DFT results

Ta₂CrS₅Se [Cm] was studied in r2SCAN+D3(BJ), where its ΔH_f equals -1.08 eV atom⁻¹.
Within rVV10, chlorine on the selenium site (Cl_Se) (site 2 of 3) in Sn₂GeS₃Se₃ [P3m1] (on 1 of 12 sublattice sites) is found to have a ΔE_sub of -1.54 eV.
Within PBEsol+DMFT, Co₄Sb₄Te₃S [P1] is found to have a theoretical band gap of 0.00 eV.
Ga3Al2N2Sb3 [Cm] was studied in DFT-PBEsol, where its θ_D^el equals 262.2 K.
Within hybrid DFT (HSE06), arsenic on the oxygen site (As_O) (1-fold site) in α-vanadium pentoxide [Pmmn] (on 1 of 20 sublattice sites) (remark: doubtful: it includes the strain energy of another functional's geometry) is found to have a ΔE_sub of 0.71 eV.
Within mTASK, bromine on the chlorine site (Br_Cl) in cesium sodium iron chloride [I4/mmm] (on 1 of 18 sublattice sites) is found to have a net μ_spin per cell of 15 μ_B and a highest spin magnetic moment among all atomic sites of 4.204 μ_B.
ZnAg [Fd-3m] was studied in SevenNet-0 (machine-learned potential), where its polycrystalline shear modulus in the Voigt-Reuss-Hill approximation equals 11.75 GPa, its E_Hill equals 33.67 GPa, its elastic constant C11 equals 97.03 GPa, its elastic constant C12 equals 77.44 GPa, its elastic constant C44 equals 13.26 GPa and its Poisson's ratio (Hill) equals 0.433.
Within OFR2, MgNi₂P₂ [I4/mmm] is found to have a density of states within about 0.2 eV of the Fermi energy of 0.429 states/eV per atom.
The neutral lanthanum vacancy (V_La) in La₂Ag₄InGa₃ [P-4m2] (30-atom supercell, elemental reference states) was studied in DFT-PBEsol, where its defect formation energy equals 3.75 eV.
Within hybrid DFT (HSE06), Pt2S2SeTe [Cm] (remark: doubtful: the average over energy may be far from the value at the Fermi level itself, and can even change the other way) is found to have a density of states within about 0.4 eV of the Fermi energy of 0.085 states/eV per atom.
Within DFT (LDA), the (11-20) surface of GaBP₂ [P3m1] (8.7 Å thick film) is found to have an E_vac − E_VBM of 5.41 eV.
The neutral gallium vacancy (V_Ga) in Ga₂SSe₂ [Imm2] (45-atom supercell) was studied in r2SCAN+D3(BJ)-ATM, where its net μ_spin per cell equals 1 μ_B and its highest spin magnetic moment among all atomic sites equals 0.368 μ_B.
Within TASK, the (100) surface of antimony oxysulfide [Cmc2₁] (3.9 Å thick film) (remark: doubtful: the cells may differ in a second way, such as a distortion that only some of them made, so their differences needn't come from the stated change) is found to have an E_vac − E_CBM of 3.56 eV.
Cu substituting for Ag (site 2 of 3) in Ni2AgIn [P-6m2] (1 in 9) was studied in OFR2, where its density of states within about 0.4 eV of the Fermi energy equals 0.970 states/eV per atom.
CoAsS [Pmn21] was studied in hybrid DFT (HSE06), where its density of states within about 0.4 eV of the Fermi energy equals 0.009 states/eV per atom.
Within DFT-PBEsol, the (100) surface of IrAl₃ [P4₂/mnm] (9.8 Å thick film) is found to have a theoretical band gap of 0.00 eV.